Within r2SCAN meta-GGA, a free-standing 0.97 nm diameter [2-1-10] nanowire of Re [P63/mmc] (14 atoms per repeat) is found to have a mean change in bond length on relaxing from the ideal cut of -2.3 % and a largest distance between nuclei across the wire of 8.8 Å.
Within DFT (PBEsol), the band of the antisymmetric deformation of GeH3 bonded to Ge (4 modes per cell) at the reacting site after the step Ge2H6(g) → GeH3* + GeH3* (at the two atoms of one dimer (bare Ge and bare Ge)) on Ge(001)-(2×1) slab with the remaining surface sites passivated by hydrogen (slab model with a cell area of 2.6 nm²) (remark: not checked against measurements; the product may have lower forms) is found to have an infrared intensity (per cell, field normal to the surface) of 2.1 km/mol.
B on C's site next to B on Si's site in 3C-SiC [F-43m] (3C polytype, charge -1, spin 1/2, about C3v symmetry) was studied in DD-PBE0 on HSE06 geometries, where its net spin on all the B atoms equals 0.58 electrons, its net spin on all the C atoms equals 0.30 electrons and its net spin on all the Si atoms equals 0.12 electrons.
The vacancy-Zr pair (Va(O)–Zr(Si)) in α-quartz silica (M_tot = 0 μ_B at q = +2, M_tot = 1 μ_B at q = +1, metastable state at q = +2) was studied in HISS (remark: one charge is never the lowest (negative U); one vibration describes it poorly; such barriers missed their lab check, and real ones can be far lower), where its classical capture barrier from the configuration-coordinate curves (hole capture at charge +1) equals 0.00 eV.
a single cobalt atom on the ruthenium (0001) surface covered by a full monolayer of hydrogen at fcc hollow sites was studied in transition-state theory on rev-vdW-DF2 with r2SCAN+rVV10's prefactor (remark: the same calculation in r2SCAN+rVV10 missed its lab check on barriers), where its rate per path of hopping in the easiest direction (25 °C) equals 650000 s⁻¹, its rate per path of hopping in the easiest direction (100 °C) equals 1.5e+07 s⁻¹, its rate per path of hopping in the easiest direction (250 °C) equals 5.3e+08 s⁻¹ and its rate per path of hopping in the easiest direction (400 °C) equals 3.9e+09 s⁻¹.
The recoil ejection of S2MoF3 from the surface of MoS2 monolayer after addition of F at an areal density of 2.9 per square nanometre (recoil: 4.113 eV to whole S2MoF3, direction: outward normal, S-Mo bonds to surface: 2, depth of group's S below highest atom: 3.93 Å, cell: 1.40 nm², temperature: 0 K, one trajectory) was studied in r2SCAN molecular dynamics, where its largest displacement in the slab (as the S2MoF3 comes clear) equals 1.47 Å.
cyclo[CH2CH2CHCHCH2CHCHCH]* + * → cyclo[CCH2CH2CHCHCHCH2CH]* + H* over Ir(100) was studied in r2SCAN+rVV10//rev-vdW-DF2 (remark: the same calculation in rev-vdW-DF2 missed its lab check), where its activation barrier from the adsorbed reactant equals 0.53 eV.
TS1 of Si(NHSiH3)F2-NHSiH3 + H2O (silicon nitride cluster model, Si–N cleavage, NH3-assisted, aq.) (3 further explicit waters, etchant at 1 mol/L, associative path; at this point: Si-O forms and H transfer) was studied in B3LYP-D4/C-PCM, where its Si-N distance (bond to the leaving group) equals 1.697 Å, its magnitude of the imaginary frequency equals 42 cm-1, its Si-O distance (forming bond) equals 2.625 Å and its angle between the forming bond and the bond to the leaving group equals 83 degrees.
Within r2SCAN+rVV10 on rev-vdW-DF2 geometries, an ordered monolayer of the amine C8H19N (R-NH2 → RNH2*, R = octyl) on clean platinum (111) surface (remark: this kind of calculation missed its lab check) is found to have a packing density with the lowest energy per molecule (out of 3.75, 4.28 and 5) of 3.75 molecules/nm².
Within HSE06-D3(BJ)//r2SCAN+rVV10 with a ωB97M-V cluster correction, the etch step (*Si)2(*SiH)Si• + IF5(g) → (*Si)2(*SiH)SiF + IF4(g) (the dangling bond taking F from IF5) on Si(100)-(2×1), with one H on each dimer atom (1.18 nm² cell) (remark: not checked against measurements; other bonds change too) is found to have a reaction energy (from the separated reactants to the separated products) of -1.86 eV, a reaction energy (from the separated reactants to the adsorbed products, before desorption) of -3.59 eV and a desorption energy of the gaseous product of 1.72 eV.
Within detailed balance with unit sticking on r2SCAN+rVV10//rev-vdW-DF2, CH2CO adsorbed on RuAl(110) exposing both Al and Ru atoms (remark: the same calculation in rev-vdW-DF2 missed its lab check on binding energies; some starts fell apart, so it may be short-lived; the slab's lower magnetic state isn't used) is found to have a log10 of the desorption rate constant in s⁻¹ (200 °C) of -6.6, a log10 of the desorption rate constant in s⁻¹ (300 °C) of -2.4 and a log10 of the desorption rate constant in s⁻¹ (400 °C) of 0.5.
gaseous MoO2H (name: hydridodioxomolybdenum) was studied in binary-encounter-Bethe (BEB) theory on G0W0 levels//ωB97X-D3(BJ) (remark: not checked against measurements), where its total electron-impact ionization cross section at 70 eV equals 8.23 Å², its total electron-impact ionization cross section at 100 eV equals 8.28 Å², its total electron-impact ionization cross section at 200 eV equals 6.96 Å², its total electron-impact ionization cross section at 500 eV equals 4.29 Å² and its total electron-impact ionization cross section at 1000 eV equals 2.65 Å².
Within RPBE//rev-vdW-DF2, Ti(C6H6)2(NH3) adsorbed on TiN(100) exposing both N and Ti atoms (remark: the same calculation in rev-vdW-DF2 missed its lab check) is found to have a formation energy (against Ti(s), CH4(g), NH3(g) and H2(g)) of 15.26 eV.
Within r2SCAN meta-GGA, InN [P63mc] (wurtzite structure, in tension along [0001], other stresses relaxed) is found to have a true tensile stress (at 1% tensile strain) of 1.84 GPa, a true tensile stress (at 2.5% tensile strain) of 4.66 GPa, a true tensile stress (at 5% tensile strain) of 9.62 GPa, a true tensile stress (at 7.5% tensile strain) of 14.5 GPa, a true tensile stress (at 10% tensile strain) of 18.9 GPa and a true tensile stress (at 12.5% tensile strain) of 22.6 GPa.
A surface O atom (bonded to 4 La; 1.0 Å below the adsorbate-free surface's top heavy atom) beside reacted Si2H6 (split into SiH3 (on O) and SiH3 (on La)) on bare h-La2O3(0001) (adsorbed at a surface density of 0.83 × 10¹⁴ per cm²) was studied in r2SCAN ΔSCF on r2SCAN+rVV10 geometries (remark: its lab check passed, but had no case like this; the substrate's O line converged slowly; other products may be lower; a little less sure, as it converged slowly), where its core-level O 1s binding-energy shift (relative to the substrate's own line) equals -0.21 eV and its final-state (screening) part of the O 1s shift (relative to the substrate's own line) equals 0.04 eV.
Within HSE06 hybrid DFT, an O atom (bonded to 2 Si at 1.64 Å with an angle of 149°; 1.6 Å from the defect's centre; at the Si/SiO2 interface at the channel's lower face) at a Si dangling bond (backed by two Si and one O) (charge 0; spin moment 1 μB; 0.5 Å into the Si from the Si/SiO2 interface at the channel's lower face) in a stack of Si(001)/SiO2/ZrO2 stack (remark: one small model of the interface) is found to have an intrinsic-atomic-orbital (IAO) charge of O (ground state) of -0.89 e.